DFT-r2SCAN run on rhombohedral TiMoCN (R3m) finished: enthalpy of formation = -0.88 eV atom⁻¹
DFT (LDA) run on trigonal potassium nickel rhodium chloride KNiRhCl6 (P-31m) (remark: doubtful: it includes the strain energy of another functional's geometry) finished: enthalpy of formation = -1.03 eV atom⁻¹
DFT-HSE06 run on CaAgBi2 (P4/nmm) finished: enthalpy of formation = -0.43 eV atom⁻¹
DFT-r2SCAN run on MgSc3S (Cmcm) finished: enthalpy of formation = -0.84 eV atom⁻¹
DFT-PBEsol run on HfWZr2Si4 (Pmm2) finished: enthalpy of formation = -0.42 eV atom⁻¹
DFT-r2SCAN run on tetragonal magnesium tin oxide MgSn5O6 (P4mm) (remark: doubtful: it includes the strain energy of another functional's geometry) finished: enthalpy of formation = -1.60 eV atom⁻¹
SCAN+rVV10 run on trigonal VSn2SSe5 (P3m1) (remark: doubtful: it includes the strain energy of another functional's geometry) finished: enthalpy of formation = -0.47 eV atom⁻¹
r²SCAN-L run on SnTiSe3Te (Cm) (remark: doubtful: it includes the strain energy of another functional's geometry) finished: enthalpy of formation = -0.69 eV atom⁻¹
optPBE-vdW run on monoclinic In2Al4N3P3 (Cm) (remark: doubtful: it includes the strain energy of another functional's geometry) finished: enthalpy of formation = -0.61 eV atom⁻¹
DFT-PBEsol run on trigonal Mg3SSe2 (P3m1) finished: enthalpy of formation = -1.27 eV atom⁻¹
optB88-vdW run on hexagonal titanium palladium silicide TiPdSi (P-62m) finished: enthalpy of formation = -0.76 eV atom⁻¹
DFT-r2SCAN run on orthorhombic niobium vanadium arsenide NbV2As (Cmcm) finished: enthalpy of formation = -0.47 eV atom⁻¹
SevenNet-0+D3(BJ) (machine-learned potential) run on monoclinic C8H4N2S2 (P2_1/c) (remark: doubtful: it relaxed to a cell whose proportions differ from the given one's by over 8%) finished: enthalpy of formation = 0.03 eV atom⁻¹
PET-OMat-S (machine-learned potential) run on TiMo3W2PtCu (Pm) finished: enthalpy of formation = -0.02 eV atom⁻¹
DFT-HSE06 run on MnGa2Al6 (P-62c) (remark: doubtful: it includes the strain energy of another functional's geometry) finished: enthalpy of formation = 0.20 eV atom⁻¹
DFT-r2SCAN run on orthorhombic indium tin selenide In2SnSe (Pmn2_1) finished: enthalpy of formation = -0.28 eV atom⁻¹
SCAN+rVV10 run on monoclinic C4H6O (C2/c) finished: enthalpy of formation = -0.22 eV atom⁻¹
SevenNet-0 (machine-learned potential) run on tetragonal intermetallic Ti7Mo (P4/mmm) (remark: doubtful: it relaxed to a cell whose proportions differ from the given one's by over 8%) finished: enthalpy of formation = -0.11 eV atom⁻¹
DFT-r2SCAN run on Ga3AlAsBi3 (Pmm2) finished: enthalpy of formation = -0.10 eV atom⁻¹
BEEF-vdW run on tetragonal intermetallic FeCoGa (I4mm) finished: enthalpy of formation = -0.12 eV atom⁻¹
DFT-HSE06 run on orthorhombic La2SbTe (Cmme) finished: enthalpy of formation = -1.71 eV atom⁻¹
SevenNet-0 (machine-learned potential) run on monoclinic thallium copper hafnium selenide Tl2Cu2HfSe4 (C2/m) finished: enthalpy of formation = -0.67 eV atom⁻¹
DFT-r2SCAN run on Hf2ZrNiSi4 (Pmm2) finished: enthalpy of formation = -0.49 eV atom⁻¹
AM05 run on hexagonal magnesium cobalt arsenide MgCo6As4 (P-6m2) (remark: doubtful: it includes the strain energy of another functional's geometry) finished: enthalpy of formation = -0.29 eV atom⁻¹
SevenNet-l3i5 (machine-learned potential) run on orthorhombic intermetallic Hg3Ag (Pmm2) (remark: doubtful: it relaxed to a cell whose proportions differ from the given one's by over 8%) finished: enthalpy of formation = 0.10 eV atom⁻¹
DFT-PBEsol run on orthorhombic hafnium titanium tantalum silicide HfTiTa2Si4 (Pmmm) finished: enthalpy of formation = -0.43 eV atom⁻¹
DFT (LDA) run on triclinic lanthanum scandium gallium oxide La4ScGa3O12 (P-1) (remark: doubtful: it includes the strain energy of another functional's geometry) finished: enthalpy of formation = -3.20 eV atom⁻¹
DFT-HSE06 run on cubic cobalt ruthenium antimonide CoRu2Sb (Fm-3m) finished: enthalpy of formation = -0.28 eV atom⁻¹
DFT-r2SCAN run on hexagonal intermetallic Cu2Co3In3 (P-62m) finished: enthalpy of formation = 0.26 eV atom⁻¹
DFT-PBEsol run on Cu7Cd (Fm-3m) finished: enthalpy of formation = 0.06 eV atom⁻¹
MACE-MPA-0 (machine-learned potential) run on monoclinic intermetallic Sr2IrAl2 (C2/m) finished: enthalpy of formation = -0.44 eV atom⁻¹
r²SCAN+rVV10 run on RuFeCoGa (F-43m) finished: enthalpy of formation = -0.23 eV atom⁻¹